Cu4Ge2SeSTe4 [Cm]
functional: GGA-PBEsol
mean density of states in a window of roughly ±0.4 eV centred on EF: 0.297 states/eV per atom
modulus of rigidity (Hill average): 23.55 GPa
VRH-averaged elastic modulus E: 62.79 GPa
maximum zone-centre phonon frequency ω_max of the modelled cell: 293.6 cm-1
E_mix (ref. Cu2GeSeTe2 and Cu2GeSTe2, both Imm2): 1.277 meV/atom
νH: 0.333

Mg-Hf-Ti-Ag compound Mg2HfTiAg8 [Immm, No. 71]
functional: GGA-PBEsol
mean density of states in a window of roughly ±0.4 eV centred on EF: 0.424 states/eV per atom
modulus of rigidity (Hill average): 30.92 GPa
VRH-averaged elastic modulus E: 84.95 GPa
maximum zone-centre phonon frequency ω_max of the modelled cell: 249.2 cm-1
E_mix (ref. MgTiAg4 and MgHfAg4, both Cmmm): 0.910 meV/atom
νH: 0.374

Zr-Sc-In-Al compound ZrScInAl [I4/mmm, No. 139]
functional: r²SCAN
mean density of states in a window of roughly ±0.4 eV centred on EF: 0.739 states/eV per atom
maximum zone-centre phonon frequency ω_max of the modelled cell: 302.3 cm-1
E_mix (ref. Zr2InAl and Sc2InAl, both P4/mmm): 23.32 meV/atom

Sr2Ru4GaGeAs2 [Amm2, No. 38]
functional: GGA-PBEsol
remark: doubtful: it relaxed to a cell whose proportions differ from the given one's by over 8%
mean density of states in a window of roughly ±0.4 eV centred on EF: 0.520 states/eV per atom
modulus of rigidity (Hill average): 57.19 GPa
VRH-averaged elastic modulus E: 142.5 GPa
maximum zone-centre phonon frequency ω_max of the modelled cell: 282.2 cm-1
E_mix (ref. SrRu2GeAs and SrRu2GaAs, both I4mm): -1.743 meV/atom
νH: 0.246

Cr-W-Pt compound CrWPt2 [C2/m, No. 12]
functional: GGA-PBEsol
mean density of states in a window of roughly ±0.4 eV centred on EF: 0.918 states/eV per atom
spin polarization near the Fermi level: 27.65 %
maximum zone-centre phonon frequency ω_max of the modelled cell: 240.9 cm-1
max. atomic spin moment ms: 1.612 μB

AlB2-type TiB2 [P6/mmm, No. 191]
functional: r²SCAN
mean density of states in a window of roughly ±0.4 eV centred on EF: 0.133 states/eV per atom

Fe-Ir compound FeIr5 [Cmmm, No. 65], uniaxial [100] strain of +1.2%
functional: LDA
mean density of states in a window of roughly ±0.4 eV centred on EF: 1.155 states/eV per atom
max. atomic spin moment ms: 1.740 μB

Zn-Al-Ga compound Zn9Al2Ga [P-1, No. 2]
functional: r²SCAN
mean density of states in a window of roughly ±0.4 eV centred on EF: 0.263 states/eV per atom
maximum zone-centre phonon frequency ω_max of the modelled cell: 289.9 cm-1

Pd8B3C [P422, No. 89]
functional: vdW-DF2
mean density of states in a window of roughly ±0.4 eV centred on EF: 0.442 states/eV per atom

WSe3 [P21/c]
functional: vdW-DF2
mean density of states in a window of roughly ±0.4 eV centred on EF: 0.403 states/eV per atom

Nb-Ru compound NbRu5 [Cmmm, No. 65]
functional: r²SCAN
mean density of states in a window of roughly ±0.4 eV centred on EF: 0.988 states/eV per atom
maximum zone-centre phonon frequency ω_max of the modelled cell: 236.6 cm-1

ordered Hf0.5Zr0.5Pd2 [Cmmm, No. 65]
functional: HSE
mean density of states in a window of roughly ±0.4 eV centred on EF: 0.429 states/eV per atom
maximum zone-centre phonon frequency ω_max of the modelled cell: 195.5 cm-1

Sr4Ir2Pt2C3N [Fmmm, No. 69]
functional: GGA-PBEsol
mean density of states in a window of roughly ±0.4 eV centred on EF: 0.365 states/eV per atom

SnGeSi4 [P3m1, No. 156], uniaxially strained by +1.6% along [0001], zero transverse strain
functional: LDA
mean density of states in a window of roughly ±0.4 eV centred on EF: 0.091 states/eV per atom
strain-induced change in total energy: 2.939 meV/atom
uniaxial stress σ (positive in tension): 2.644 GPa

barium iridium silver nitride Ba2IrAgN [P4/mmm, No. 123]
functional: LAK
mean density of states in a window of roughly ±0.4 eV centred on EF: 0.376 states/eV per atom

V2HfWS8 [Pmm2]
functional: rVV10
mean density of states in a window of roughly ±0.4 eV centred on EF: 0.475 states/eV per atom
spin polarization near the Fermi level: 20.47 %
modulus of rigidity (Hill average): 24.48 GPa
VRH-averaged elastic modulus E: 63.17 GPa
max. atomic spin moment ms: 0.856 μB
νH: 0.290